According to PBEsol+DMFT, MnZnGe (space group P4/nmm) (remark: not the ground state) has a largest persistent d-electron local moment in the paramagnet of 2.630 μB and a largest instantaneous d-electron local moment of 3.035 μB.
According to PBEsol+DMFT, Ba2HfMnO6 (space group Fm-3m, No. 225) (remark: not the ground state) has a largest persistent d-electron local moment in the paramagnet of 2.978 μB and a largest instantaneous d-electron local moment of 3.180 μB.
At the PBEsol+DMFT level, CrCuTe4 (space group P2/m, No. 10) (fixed CrAuTe4 cell) shows a largest persistent d-electron local moment in the paramagnet of 3.495 μB and a largest instantaneous d-electron local moment of 3.695 μB.
According to PBEsol+DMFT, MgLaNi2P2 (space group P-3m1, No. 164) has a largest persistent d-electron local moment in the paramagnet of 0.071 μB, a largest instantaneous d-electron local moment of 0.950 μB and a quasiparticle mass enhancement factor m*/mb of 1.222.
According to PBEsol+DMFT, HfTiMo2 (space group P4/mmm) has a largest persistent d-electron local moment in the paramagnet of 0.220 μB, a largest instantaneous d-electron local moment of 1.796 μB and a quasiparticle mass enhancement factor m*/mb of 1.144.
At the PBEsol+DMFT level, V6CuAg3 (space group Amm2, No. 38) shows a largest persistent d-electron local moment in the paramagnet of 0.317 μB, a largest instantaneous d-electron local moment of 1.993 μB and a quasiparticle mass enhancement factor m*/mb of 1.298.
At the PBEsol+DMFT level, CrRh4 (space group I4/m, No. 87) (uniaxial [100] strain of -1%) shows a largest persistent d-electron local moment in the paramagnet of 1.815 μB, a largest instantaneous d-electron local moment of 2.741 μB and a quasiparticle mass enhancement factor m*/mb of 2.105.
According to PBEsol+DMFT, Ti4TaCo5 (space group P4/mmm, No. 123) has a largest persistent d-electron local moment in the paramagnet of 0.431 μB, a largest instantaneous d-electron local moment of 1.626 μB and a quasiparticle mass enhancement factor m*/mb of 1.498.
At the PBEsol+DMFT level, ordered Ti0.25Hf0.25Zr0.5 (space group P4/mmm, No. 123) (fixed ScHfZr2 cell) shows a largest persistent d-electron local moment in the paramagnet of 0.312 μB, a largest instantaneous d-electron local moment of 1.665 μB and a quasiparticle mass enhancement factor m*/mb of 1.105.
At the PBEsol+DMFT level, IrRhAl2 (space group Fm-3m, No. 225) shows a largest persistent d-electron local moment in the paramagnet of 0.042 μB, a largest instantaneous d-electron local moment of 1.129 μB and a quasiparticle mass enhancement factor m*/mb of 1.054.
At the PBEsol+DMFT level, Mo4Ir3Pt (space group Fmm2) shows a largest persistent d-electron local moment in the paramagnet of 0.084 μB, a largest instantaneous d-electron local moment of 1.763 μB and a quasiparticle mass enhancement factor m*/mb of 1.077.
According to PBEsol+DMFT, YV2Ge2 (space group I4/mmm) has a largest persistent d-electron local moment in the paramagnet of 0.209 μB, a largest instantaneous d-electron local moment of 1.889 μB and a quasiparticle mass enhancement factor m*/mb of 1.266.